Computed values

V4InC2As (space group P-6m2) by DFT-r2SCAN -> volume 13 Å³ per atom
FeRuO4 (space group I41md) by r2SCAN+U -> energy above hull 0.0 meV/atom, density 5.81 g/cm³
Ca<sub>5</sub>Al<sub>2</sub>Bi (space group I4/mcm) by DFT-r2SCAN -> net spin moment (with spin-orbit coupling) 1.59 μB per formula unit
Pd<sub>7</sub>AgAs<sub>2</sub> (space group I4/mmm) by DFT-r2SCAN -> states at the Fermi level 0.45 per eV per atom